We ran r²SCAN on Sr6ZrO8 (Fm-3m, cubic) and found that its magnetization M is 0.00 μB/atom. When calcium bismuth tantalate (I4/mmm, tetragonal) is calculated with r2SCAN+rVV10, the magnetization M is 0.00 μB/atom. When LiSrBS3 (Pnma, orthorhombic) is calculated with r²SCAN, the magnetization M is 0.00 μB/atom. We ran r²SCAN on Al8SbP7 (F-43m, cubic) and found that its magnetization M is 0.00 μB/atom. We ran r²SCAN on Na2Pd3Sn5 (Pnma, orthorhombic) and found that its magnetization M is 0.00 μB/atom. We ran r²SCAN on SmCdGa (P-62m, hexagonal) (remark: 4f moments left out) and found that its magnetization M is 0.00 μB/atom. When chalcopyrite zinc tin diarsenide is calculated with r²SCAN, the magnetization M is 0.00 μB/atom. We ran rev-vdW-DF2 on rucklidgeite (PbBi2Te4) and found that its magnetization M is 0.00 μB/atom. We ran r2SCAN+D4 on ullmannite-type IrSbS and found that its magnetization M is 0.00 μB/atom. When ZrMnAl (Amm2, orthorhombic) is calculated with r2SCAN+rVV10 (remark: the magnetic order is undecided), the magnetization M is 0.38 μB/atom. When K2MgO2 (Ibam, orthorhombic) is calculated with r²SCAN, the magnetization M is 0.00 μB/atom. We ran r²SCAN on Ni2PtB (Cmcm, orthorhombic) and found that its magnetization M is 0.00 μB/atom. When CdZnSe2 (Pna2_1, orthorhombic) is calculated with r2SCAN+rVV10, the magnetization M is 0.00 μB/atom. We ran r2SCAN+rVV10 on normal spinel magnesium aluminium oxide and found that its magnetization M is 0.00 μB/atom. When YAuAl2 (Cmcm, orthorhombic) is calculated with r²SCAN, the magnetization M is 0.00 μB/atom. We ran r²SCAN on PdPt4 (I4/m) (remark: the magnetic order is undecided) and found that its magnetization M is 0.18 μB/atom. We ran r2SCAN+rVV10 on chalcopyrite BeGeAs2 and found that its magnetization M is 0.00 μB/atom. We ran r2SCAN+U on LTO Nd2NiO4 (remark: 4f moments left out) and found that its magnetization M is 0.00 μB/atom. When Ag7Al3 (C2/m, monoclinic) is calculated with r²SCAN, the magnetization M is 0.00 μB/atom. When Pt3ZnB (Cmcm, orthorhombic) is calculated with r²SCAN, the magnetization M is 0.00 μB/atom. When SiN2 (Pa-3, cubic) is calculated with r²SCAN, the magnetization M is 0.00 μB/atom. When Ba3MoN3 (P63/m) is calculated with r²SCAN, the magnetization M is 0.00 μB/atom. When AgZnPS4 (Pna2_1, orthorhombic) is calculated with r²SCAN, the magnetization M is 0.00 μB/atom. When BaAl (R-3m, rhombohedral) is calculated with optB86b-vdW, the magnetization M is 0.00 μB/atom. We ran HSE06 on Ca4Nb2O9 (P2_1/c, monoclinic) and found that its magnetization M is 0.00 μB/atom. When Ta4NiGa (P4/mcc) is calculated with r²SCAN, the magnetization M is 0.00 μB/atom. When Zr4Cu2In5 (P2/m, monoclinic) is calculated with r²SCAN, the magnetization M is 0.00 μB/atom. When BiPtSe (P2_13, cubic) is calculated with r²SCAN, the magnetization M is 0.00 μB/atom. We ran r2SCAN+rVV10 on CsMgPdF5 (Imma) and found that its magnetization M is 0.00 μB/atom. When PbZr3O4F6 (Fm-3m, cubic) is calculated with r²SCAN, the magnetization M is 0.00 μB/atom. We ran r²SCAN on wurtzstannite copper zinc tin sulphide and found that its magnetization M is 0.00 μB/atom. When alpha-ThSi2-type lanthanum digermanide is calculated with r²SCAN, the magnetization M is 0.00 μB/atom.